Relaxed structures from a DFT study of V on C's site at the intrinsic stacking fault on (111) in C (Fd-3m)

They can include metastable forms, forms that only their symmetry keeps from distorting, and reference structures, such as a clean host or a free molecule. Many lattices were held, and may come from another functional. Learned potentials proposed many of the starting structures, and made any amorphous part.

A periodic cell with the fault and a point defect at one site (263 C and 1 V atoms, charge +1), relaxed in r2SCAN:
264
Lattice="7.5537 -4.3611 0 0 8.7223 0 0 0 22.6721" pbc="T T T"
C 3.777 -2.181 1.51
C 6.295 -2.18 1.51
C 0.001 0 1.509
C 2.518 0 1.511
C 5.035 0 1.509
C 1.26 2.18 1.511
C 3.777 2.18 1.511
C 6.296 2.181 1.51
C 0 4.361 1.51
C 2.518 4.36 1.509
C 5.037 4.361 1.51
C 1.26 6.541 1.51
C 5.036 -2.908 2.023
C 1.26 -0.727 2.023
C 3.777 -0.727 2.023
C 6.294 -0.726 2.021
C 0.001 1.454 2.023
C 2.518 1.454 2.025
C 5.036 1.454 2.023
C 1.26 3.634 2.023
C 3.777 3.634 2.023
C 6.297 3.635 2.021
C 0.001 5.815 2.023
C 2.518 5.813 2.021
C 5.036 -2.908 3.564
C 7.552 -2.906 3.565
C 3.777 -0.729 3.565
C 6.291 -0.724 3.561
C 2.518 1.454 3.57
C 5.038 1.455 3.565
C 1.257 3.635 3.565
C 3.779 3.635 3.565
C 6.3 3.637 3.561
C 0 5.815 3.564
C 2.518 5.809 3.561
C 1.26 7.993 3.565
C 6.296 -3.633 4.078
C 5.034 -1.454 4.078
C 7.546 -1.449 4.072
C 1.259 0.726 4.08
C 3.778 0.726 4.08
C 6.294 0.728 4.078
C 2.518 2.908 4.08
C 5.044 2.912 4.072
C 1.258 5.086 4.078
C 3.778 5.086 4.078
C 0.002 7.268 4.078
C 2.518 7.259 4.072
C 6.295 -3.629 5.62
C 5.032 -1.457 5.62
C 7.525 -1.437 5.608
C 1.242 0.717 5.627
C 3.795 0.717 5.627
C 6.295 0.732 5.62
C 2.518 2.927 5.627
C 5.065 2.924 5.608
C 1.255 5.085 5.62
C 3.782 5.085 5.62
C 2.518 7.235 5.608
C 0.005 7.266 5.62
C 6.281 -2.178 6.138
C 2.518 -0.05 6.123
C 5.042 -0.004 6.143
C 7.544 0.011 6.138
C 1.216 2.205 6.123
C 3.821 2.205 6.123
C 6.309 2.183 6.138
C 2.518 4.368 6.143
C 5.046 4.372 6.138
C 7.548 4.357 6.143
C 1.254 6.528 6.138
C 3.782 6.528 6.138
C 6.249 -2.173 7.688
C 2.518 -0.3 7.681
C 0 0 7.684
C 5.036 0 7.684
C 7.524 0.035 7.688
V 2.518 1.454 7.664
C 6.341 2.188 7.688
C 1 2.33 7.681
C 4.037 2.33 7.681
C 2.518 4.361 7.684
C 5.066 4.397 7.688
C 1.243 6.498 7.688
C 3.793 6.498 7.688
C 5.036 -2.908 8.205
C 7.484 -2.895 8.213
C 3.801 -0.794 8.213
C 6.282 -0.72 8.205
C 5.106 1.466 8.213
C 6.308 3.641 8.205
C 1.214 3.688 8.213
C 3.823 3.688 8.213
C 0 5.815 8.205
C 2.518 5.8 8.205
C 1.235 7.928 8.213
C 6.29 -0.725 9.749
C 2.518 1.453 9.734
C 6.299 3.637 9.749
C 2.518 5.809 9.749
C 5.036 -2.908 9.751
C 7.541 -2.905 9.75
C 3.781 -0.74 9.75
C 5.048 1.456 9.75
C 1.25 3.643 9.75
C 3.786 3.643 9.75
C 0 5.814 9.751
C 1.255 7.983 9.75
C 1.259 0.727 10.244
C 3.776 0.727 10.243
C 2.518 2.907 10.244
C 5.037 -1.457 10.271
C 7.549 -1.452 10.267
C 6.298 0.727 10.271
C 5.04 2.91 10.267
C 7.552 2.904 10.271
C 1.257 5.09 10.271
C 3.779 5.09 10.271
C 6.292 5.088 10.271
C 2.518 7.263 10.267
C 5.037 -1.455 11.831
C 7.553 -1.453 11.829
C 1.258 0.726 11.821
C 3.778 0.726 11.821
C 6.296 0.726 11.831
C 2.518 2.909 11.821
C 5.037 2.908 11.829
C 1.259 5.089 11.831
C 3.777 5.089 11.831
C 6.294 5.088 11.831
C -0.001 7.267 11.831
C 2.518 7.267 11.829
C 1.259 -0.727 12.347
C 3.777 -0.727 12.347
C 0 1.453 12.347
C 2.518 1.453 12.341
C 5.036 1.453 12.347
C 1.259 3.634 12.347
C 3.777 3.634 12.347
C 5.036 -2.908 12.352
C 6.295 -0.727 12.351
C 6.295 3.634 12.351
C 0 5.814 12.352
C 2.518 5.815 12.351
C 5.036 -2.908 13.913
C 1.259 -0.727 13.911
C 3.777 -0.726 13.911
C 6.295 -0.727 13.913
C 0.001 1.453 13.911
C 2.518 1.453 13.907
C 5.035 1.453 13.911
C 1.259 3.633 13.911
C 3.777 3.634 13.911
C 6.295 3.634 13.913
C 0 5.814 13.913
C 2.518 5.815 13.913
C 6.295 -3.635 14.429
C 2.518 -1.453 14.429
C 5.036 -1.454 14.429
C 1.26 0.727 14.427
C 3.777 0.727 14.427
C 6.295 0.727 14.429
C 0.001 2.907 14.429
C 2.518 2.907 14.427
C 5.036 2.907 14.429
C 1.259 5.087 14.429
C 3.777 5.088 14.429
C 0 7.268 14.429
C 6.295 -3.635 15.968
C 2.518 -1.454 15.968
C 5.036 -1.454 15.968
C 1.26 0.727 15.967
C 3.777 0.727 15.967
C 6.295 0.727 15.968
C 0 2.907 15.968
C 2.518 2.907 15.967
C 5.036 2.907 15.968
C 1.259 5.087 15.968
C 3.777 5.087 15.968
C 0 7.268 15.968
C 3.777 -2.181 16.481
C 6.295 -2.181 16.481
C 0.001 0 16.481
C 2.518 0 16.481
C 5.036 0 16.481
C 1.259 2.18 16.481
C 3.777 2.18 16.481
C 6.295 2.18 16.481
C 0 4.361 16.481
C 2.518 4.36 16.481
C 5.036 4.361 16.481
C 1.259 6.541 16.481
C 3.777 -2.181 18.022
C 6.295 -2.181 18.022
C 0.001 0 18.022
C 2.518 0 18.022
C 5.036 0 18.022
C 1.259 2.18 18.022
C 3.777 2.18 18.022
C 6.295 2.18 18.022
C 0 4.361 18.022
C 2.518 4.361 18.022
C 5.036 4.361 18.022
C 1.259 6.541 18.022
C 5.036 -2.908 18.535
C 1.259 -0.727 18.534
C 3.777 -0.727 18.535
C 6.295 -0.727 18.534
C 0 1.453 18.534
C 2.518 1.453 18.535
C 5.036 1.453 18.535
C 1.259 3.634 18.535
C 3.777 3.634 18.535
C 6.295 3.634 18.535
C 0 5.815 18.535
C 2.518 5.815 18.534
C 5.036 -2.908 20.075
C 1.259 -0.727 20.075
C 3.777 -0.727 20.075
C 6.295 -0.727 20.075
C 0.001 1.453 20.075
C 2.518 1.453 20.075
C 5.036 1.453 20.075
C 1.259 3.634 20.075
C 3.777 3.634 20.075
C 6.295 3.634 20.075
C 0 5.815 20.075
C 2.518 5.815 20.075
C 6.295 -3.634 20.588
C 2.518 -1.454 20.588
C 5.036 -1.454 20.588
C 1.26 0.727 20.588
C 3.777 0.727 20.588
C 6.295 0.727 20.588
C 0.001 2.907 20.588
C 2.518 2.907 20.588
C 5.036 2.907 20.588
C 1.259 5.088 20.588
C 3.777 5.088 20.588
C 0.001 7.268 20.588
C 6.295 -3.634 22.128
C 2.518 -1.454 22.128
C 5.036 -1.454 22.128
C 1.26 0.727 22.128
C 3.777 0.727 22.128
C 6.295 0.727 22.128
C 0.001 2.907 22.128
C 2.518 2.907 22.128
C 5.036 2.907 22.129
C 1.259 5.088 22.128
C 3.777 5.088 22.128
C 0.001 7.268 22.128
C 3.777 -2.181 22.641
C 6.295 -2.181 22.641
C 0.001 0 22.641
C 2.518 0 22.641
C 5.036 0 22.641
C 1.26 2.18 22.641
C 3.777 2.18 22.641
C 6.295 2.18 22.641
C 0.001 4.361 22.641
C 2.518 4.36 22.641
C 5.036 4.361 22.641
C 1.259 6.542 22.641

A periodic cell with the fault and a point defect at one site (263 C and 1 V atoms, charge +1), relaxed in r2SCAN:
264
Lattice="7.5537 -4.3611 0 0 8.7223 0 0 0 22.6721" pbc="T T T"
C 6.299 -2.184 1.503
C 0.006 -0.002 1.499
C 2.523 -0.003 1.503
C 5.041 -0.004 1.502
C 1.263 2.177 1.502
C 3.781 2.177 1.503
C 6.3 2.177 1.502
C 0.004 4.357 1.503
C 2.522 4.356 1.499
C 5.041 4.359 1.501
C 1.263 6.537 1.501
C 3.781 6.537 1.502
C 5.041 -2.911 2.015
C 3.783 -0.731 2.014
C 6.3 -0.731 2.016
C 5.041 1.449 2.014
C 0.005 1.451 2.014
C 2.523 1.45 2.015
C 1.263 3.63 2.014
C 3.782 3.631 2.012
C 6.304 3.633 2.009
C 0.005 5.811 2.015
C 2.522 5.806 2.009
C 1.263 7.991 2.012
C 3.786 3.631 3.549
C 6.309 3.634 3.544
C 2.524 5.801 3.543
C 1.266 7.987 3.549
C 5.043 -2.912 3.554
C 3.785 -0.735 3.552
C 6.303 -0.732 3.557
C 2.523 1.45 3.555
C 5.046 1.45 3.552
C 0.007 1.45 3.553
C 1.265 3.629 3.553
C 0.007 5.809 3.554
C 5.057 2.911 4.047
C 2.524 7.247 4.047
C 6.305 -3.636 4.066
C 5.045 -1.46 4.069
C 1.263 0.721 4.064
C 3.785 0.721 4.065
C 6.303 0.721 4.069
C 0.009 2.901 4.07
C 2.525 2.905 4.064
C 1.264 5.079 4.066
C 3.785 5.081 4.064
C 0.009 7.264 4.064
C 6.306 -3.634 5.609
C 5.046 -1.462 5.611
C 1.261 0.716 5.602
C 3.789 0.719 5.605
C 6.306 0.72 5.611
C 0.013 2.899 5.614
C 2.528 2.91 5.602
C 5.07 2.92 5.568
C 1.263 5.076 5.609
C 3.787 5.08 5.606
C 2.523 7.231 5.568
C 0.01 7.262 5.606
C 6.309 -2.184 6.131
C 2.51 -0.05 6.069
C 5.044 -0.006 6.119
C 1.28 2.167 6.137
C 3.815 2.211 6.069
C 6.31 2.179 6.115
C 0.009 4.349 6.131
C 2.524 4.358 6.126
C 5.052 4.369 6.118
C 1.26 6.521 6.118
C 3.785 6.528 6.115
C 0.005 8.717 6.126
C 2.437 -0.255 7.533
C 3.956 2.376 7.533
C 6.305 -2.179 7.68
C 5.044 -0.006 7.657
C 1.266 2.175 7.681
C 6.324 2.188 7.665
C 0.003 4.349 7.68
C 2.521 4.364 7.674
C 5.063 4.4 7.674
C 7.552 4.355 7.674
C 1.238 6.497 7.674
C 3.784 6.51 7.665
C 5.054 -2.897 8.193
C 3.778 -0.776 8.177
C 6.302 -0.732 8.197
C 0.018 1.448 8.203
C 7.553 1.431 8.193
C 5.078 1.475 8.177
C 1.272 3.619 8.203
C 6.301 3.644 8.195
C 3.808 3.697 8.183
C 2.512 5.803 8.194
C 1.219 7.936 8.183
V 2.958 1.198 8.368
C 5.029 -2.902 9.741
C 6.284 -0.722 9.743
C 7.544 1.455 9.741
C 3.775 3.643 9.748
C 6.291 3.643 9.743
C 2.507 5.812 9.743
C 1.25 7.99 9.748
C 7.537 -2.903 9.754
C 3.755 -0.737 9.752
C 5.032 1.475 9.752
C 1.246 3.644 9.754
C 2.422 1.507 10.01
C 6.282 -3.627 10.267
C 5.028 -1.45 10.265
C 7.542 -1.448 10.27
C 1.209 0.723 10.327
C 3.766 0.732 10.315
C 6.286 0.73 10.265
C 5.029 2.922 10.269
C 7.543 2.908 10.265
C 2.495 2.95 10.327
C 1.245 5.093 10.267
C 3.769 5.095 10.265
C 2.501 7.265 10.269
C 5.025 -1.448 11.833
C 7.543 -1.449 11.838
C 6.284 0.731 11.833
C 5.023 2.915 11.837
C 7.539 2.91 11.835
C 1.245 5.097 11.835
C 3.767 5.097 11.835
C 6.279 5.093 11.835
C 2.504 7.274 11.837
C 1.222 0.719 11.878
C 3.767 0.731 11.87
C 2.505 2.941 11.878
C 7.531 -2.902 12.372
C 3.765 -0.726 12.362
C 6.284 -0.722 12.355
C 2.499 1.463 12.387
C 5.028 1.461 12.362
C 7.541 1.459 12.355
C 1.242 3.649 12.372
C 3.769 3.649 12.371
C 6.282 3.639 12.356
C 2.506 5.821 12.356
C 5.023 5.821 12.355
C 1.241 7.993 12.371
C 5.026 -2.902 13.92
C 7.539 -2.901 13.929
C 3.767 -0.725 13.924
C 6.284 -0.722 13.92
C 2.506 1.459 13.934
C 5.028 1.459 13.924
C 7.543 1.458 13.92
C 1.245 3.642 13.929
C 3.771 3.642 13.928
C 6.286 3.639 13.921
C 2.508 5.818 13.921
C 1.248 7.995 13.928
C 5.027 -1.45 14.437
C 7.542 -1.448 14.442
C 1.247 0.73 14.445
C 3.769 0.73 14.442
C 6.286 0.731 14.438
C 2.508 2.914 14.444
C 5.028 2.913 14.44
C 7.543 2.91 14.44
C 1.249 5.094 14.44
C 3.769 5.094 14.44
C 6.284 5.092 14.44
C 2.508 7.27 14.44
C 5.029 -1.451 15.976
C 7.545 -1.45 15.977
C 1.251 0.729 15.978
C 3.771 0.729 15.977
C 6.288 0.73 15.976
C 2.511 2.912 15.978
C 5.03 2.91 15.977
C 7.546 2.909 15.976
C 1.252 5.092 15.976
C 3.77 5.092 15.976
C 6.286 5.091 15.976
C 2.511 7.271 15.977
C 3.771 -2.178 16.489
C 6.288 -2.178 16.489
C 2.511 0.002 16.489
C 5.03 0.002 16.488
C 7.547 0.003 16.489
C 1.252 2.184 16.489
C 3.771 2.183 16.489
C 6.288 2.183 16.489
C 2.512 4.365 16.489
C 5.029 4.364 16.489
C 7.546 4.363 16.489
C 1.252 6.544 16.489
C 3.773 -2.179 18.026
C 6.29 -2.179 18.026
C 2.514 0.001 18.026
C 5.032 0.001 18.026
C 7.549 0.002 18.026
C 1.254 2.182 18.026
C 3.773 2.182 18.026
C 6.29 2.182 18.026
C 2.514 4.363 18.026
C 5.031 4.363 18.026
C 7.549 4.362 18.026
C 1.255 6.543 18.026
C 7.55 -2.906 18.538
C 3.773 -0.726 18.538
C 6.291 -0.726 18.538
C 2.514 1.455 18.537
C 5.032 1.455 18.538
C 7.55 1.455 18.538
C 1.255 3.636 18.538
C 3.773 3.635 18.538
C 6.291 3.635 18.538
C 2.514 5.816 18.538
C 5.032 5.816 18.538
C 1.255 7.996 18.538
C 7.552 -2.908 20.075
C 3.775 -0.727 20.075
C 6.293 -0.727 20.075
C 2.517 1.454 20.075
C 5.034 1.453 20.075
C 7.552 1.453 20.075
C 1.257 3.634 20.075
C 3.775 3.634 20.075
C 6.293 3.634 20.075
C 2.516 5.815 20.075
C 5.034 5.815 20.075
C 1.257 7.995 20.075
C 5.035 -1.454 20.587
C 7.553 -1.454 20.587
C 1.258 0.726 20.586
C 3.776 0.726 20.587
C 6.294 0.726 20.587
C 2.517 2.907 20.586
C 5.035 2.907 20.587
C 7.553 2.907 20.587
C 1.258 5.087 20.586
C 3.776 5.087 20.587
C 6.294 5.088 20.587
C 2.517 7.268 20.587
C 6.296 -3.636 22.124
C 5.037 -1.456 22.124
C 1.261 0.725 22.124
C 3.779 0.725 22.125
C 6.296 0.725 22.125
C 0.001 2.906 22.125
C 2.519 2.905 22.124
C 5.037 2.906 22.125
C 1.26 5.086 22.124
C 3.778 5.086 22.124
C 0.002 7.267 22.124
C 2.519 7.267 22.125
C 6.297 -2.182 22.636
C 0.003 -0.001 22.634
C 2.52 -0.002 22.636
C 5.038 -0.002 22.637
C 1.261 2.178 22.636
C 3.779 2.178 22.636
C 6.297 2.178 22.636
C 0.002 4.359 22.636
C 2.52 4.358 22.635
C 5.038 4.359 22.636
C 1.261 6.539 22.636
C 3.779 6.539 22.636

A periodic cell with the fault and a point defect at one site (263 C and 1 V atoms, charge +1), relaxed in r2SCAN:
264
Lattice="7.5537 -4.3611 0 0 8.7223 0 0 0 22.6721" pbc="T T T"
C 6.294 -2.181 1.502
C 0 0 1.5
C 2.517 -0.001 1.503
C 5.034 -0.001 1.5
C 7.553 -0.001 1.502
C 1.259 2.179 1.503
C 3.776 2.179 1.503
C 6.295 2.18 1.502
C 2.517 4.359 1.5
C 5.036 4.36 1.502
C 1.258 6.54 1.502
C 3.776 6.54 1.502
C 3.776 -0.728 2.013
C 6.291 -0.726 2.011
C -0.001 1.453 2.013
C 2.517 1.453 2.016
C 5.036 1.453 2.013
C 1.258 3.633 2.013
C 3.777 3.633 2.013
C 6.297 3.635 2.012
C 0 5.814 2.015
C 2.517 5.811 2.011
C 5.035 5.814 2.015
C 1.258 7.994 2.013
C 6.289 -0.725 3.548
C 6.3 3.636 3.548
C 2.517 5.808 3.548
C 7.551 -2.907 3.552
C 3.776 -0.731 3.552
C 2.517 1.453 3.558
C 5.038 1.454 3.552
C 1.256 3.635 3.552
C 3.779 3.634 3.552
C -0.001 5.814 3.555
C 5.035 5.814 3.555
C 1.258 7.992 3.552
C 6.295 -3.634 4.067
C 5.033 -1.455 4.067
C 7.543 -1.449 4.055
C 1.257 0.725 4.067
C 3.778 0.725 4.067
C 6.293 0.727 4.067
C 2.517 2.908 4.067
C 5.045 2.912 4.055
C 1.258 5.085 4.067
C 3.777 5.085 4.067
C 0.001 7.268 4.067
C 2.517 7.256 4.055
C 6.295 -3.632 5.609
C 5.032 -1.456 5.609
C 7.531 -1.442 5.583
C 1.249 0.721 5.607
C 3.785 0.721 5.607
C 6.294 0.729 5.609
C 2.517 2.917 5.607
C 5.057 2.919 5.583
C 1.256 5.085 5.609
C 3.779 5.085 5.609
C 2.517 7.243 5.583
C 0.003 7.266 5.609
C 6.285 -2.179 6.123
C 2.517 -0.035 6.093
C 5.038 -0.003 6.127
C 7.546 0.005 6.123
C 1.228 2.197 6.093
C 3.806 2.197 6.094
C 6.303 2.182 6.123
C 2.517 4.363 6.127
C 5.042 4.367 6.123
C 7.551 4.359 6.127
C 1.256 6.532 6.123
C 3.778 6.532 6.123
C 2.517 -0.243 7.59
C 1.049 2.301 7.59
C 3.986 2.301 7.59
C 6.262 -2.176 7.676
C 5.039 -0.003 7.671
C 7.532 0.024 7.676
C 6.327 2.186 7.676
C 2.517 4.365 7.672
C 5.056 4.386 7.676
C 7.549 4.358 7.671
C 1.247 6.51 7.676
C 3.787 6.51 7.676
C 7.507 -2.901 8.192
C 3.793 -0.771 8.192
C 6.287 -0.723 8.197
V 2.517 1.452 8.185
C 5.081 1.46 8.192
C 6.302 3.638 8.197
C 1.229 3.67 8.192
C 3.805 3.67 8.192
C -0.001 5.814 8.195
C 2.517 5.805 8.197
C 5.035 5.814 8.195
C 1.242 7.951 8.192
C 6.289 -0.725 9.744
C 6.299 3.637 9.744
C -0.001 5.814 9.744
C 2.517 5.809 9.744
C 5.035 5.814 9.744
C 7.545 -2.901 9.75
C 3.775 -0.738 9.75
C 5.043 1.46 9.75
C 1.249 3.638 9.75
C 3.786 3.638 9.75
C 1.26 7.985 9.75
C 2.517 1.453 9.982
C 6.292 -3.633 10.267
C 5.035 -1.457 10.267
C 7.548 -1.451 10.268
C 1.241 0.716 10.306
C 3.794 0.716 10.306
C 6.296 0.728 10.267
C 2.517 2.927 10.306
C 5.041 2.91 10.268
C 1.256 5.088 10.267
C 3.778 5.089 10.267
C 0 7.266 10.266
C 2.517 7.262 10.268
C 5.037 -1.456 11.833
C 7.553 -1.454 11.835
C 6.297 0.726 11.833
C 5.035 2.907 11.835
C 7.551 2.905 11.833
C 1.257 5.09 11.834
C 3.777 5.09 11.834
C 6.291 5.087 11.833
C 2.517 7.268 11.835
C 1.243 0.717 11.866
C 3.792 0.717 11.865
C 2.517 2.925 11.865
C 5.035 -2.908 12.354
C 7.546 -2.908 12.364
C 3.78 -0.733 12.364
C 6.295 -0.728 12.354
C 2.517 1.453 12.377
C 5.042 1.453 12.364
C 1.255 3.64 12.364
C 3.78 3.64 12.364
C 6.293 3.634 12.355
C -0.001 5.814 12.354
C 2.517 5.815 12.354
C 1.255 7.989 12.364
C 5.035 -2.908 13.918
C 7.55 -2.907 13.924
C 3.776 -0.731 13.923
C 6.293 -0.727 13.918
C 2.517 1.453 13.928
C 5.038 1.455 13.923
C 7.553 1.453 13.918
C 1.256 3.636 13.923
C 3.779 3.636 13.923
C 6.295 3.634 13.918
C 2.517 5.814 13.918
C 1.258 7.992 13.924
C 5.036 -1.455 14.436
C 7.551 -1.453 14.438
C 1.257 0.726 14.44
C 3.778 0.726 14.44
C 6.295 0.726 14.436
C 2.517 2.909 14.44
C 5.037 2.908 14.438
C 7.552 2.906 14.437
C 1.257 5.088 14.436
C 3.776 5.089 14.436
C 6.293 5.088 14.437
C 2.517 7.266 14.438
C 5.035 -1.455 15.974
C 7.552 -1.454 15.975
C 1.257 0.726 15.975
C 3.777 0.726 15.975
C 6.295 0.726 15.974
C 2.517 2.908 15.975
C 5.036 2.907 15.974
C 7.552 2.907 15.974
C 1.258 5.088 15.974
C 3.776 5.088 15.974
C 6.293 5.087 15.974
C 2.517 7.267 15.975
C 6.294 -2.181 16.486
C 2.517 -0.001 16.486
C 5.036 -0.001 16.486
C 1.258 2.18 16.486
C 3.776 2.18 16.486
C 6.294 2.18 16.486
C -0.001 4.361 16.486
C 2.517 4.361 16.486
C 5.035 4.361 16.486
C 7.552 4.36 16.486
C 1.258 6.541 16.486
C 3.776 6.541 16.486
C 6.294 -2.181 18.024
C 2.517 -0.001 18.024
C 5.035 -0.001 18.024
C 1.258 2.18 18.024
C 3.776 2.18 18.024
C 6.294 2.18 18.024
C -0.001 4.361 18.024
C 2.517 4.361 18.024
C 5.035 4.361 18.024
C 7.553 4.36 18.024
C 1.258 6.541 18.024
C 3.776 6.541 18.024
C 7.553 -2.908 18.536
C 3.776 -0.728 18.536
C 6.294 -0.728 18.536
C 2.517 1.453 18.536
C 5.035 1.453 18.536
C 7.553 1.453 18.536
C 1.258 3.634 18.536
C 3.776 3.634 18.536
C 6.294 3.633 18.536
C 2.517 5.814 18.536
C 5.035 5.814 18.536
C 1.258 7.995 18.536
C 7.553 -2.909 20.074
C 3.776 -0.728 20.074
C 6.294 -0.728 20.074
C 2.517 1.453 20.073
C 5.035 1.453 20.074
C 7.553 1.453 20.074
C 1.258 3.633 20.074
C 3.776 3.633 20.074
C 6.294 3.633 20.074
C 2.517 5.814 20.074
C 5.035 5.814 20.074
C 1.258 7.994 20.074
C 5.035 -1.455 20.585
C 1.258 0.726 20.585
C 3.776 0.726 20.585
C 6.294 0.726 20.585
C -0.001 2.906 20.586
C 2.517 2.906 20.585
C 5.035 2.906 20.586
C 7.553 2.906 20.585
C 1.258 5.087 20.585
C 3.776 5.087 20.585
C 6.294 5.087 20.585
C 2.517 7.268 20.586
C 5.035 -1.455 22.123
C 1.259 0.726 22.123
C 3.776 0.726 22.123
C 6.294 0.726 22.123
C -0.001 2.906 22.124
C 2.517 2.906 22.123
C 5.035 2.906 22.124
C 1.258 5.087 22.123
C 3.776 5.087 22.123
C 6.294 5.087 22.123
C 0 7.267 22.123
C 2.517 7.267 22.124
C 6.294 -2.182 22.635
C 0 -0.001 22.635
C 2.517 -0.001 22.636
C 5.035 -0.001 22.635
C 1.259 2.179 22.636
C 3.776 2.179 22.636
C 6.294 2.179 22.635
C -0.001 4.36 22.635
C 2.517 4.359 22.635
C 5.035 4.36 22.636
C 1.258 6.54 22.635
C 3.776 6.54 22.635
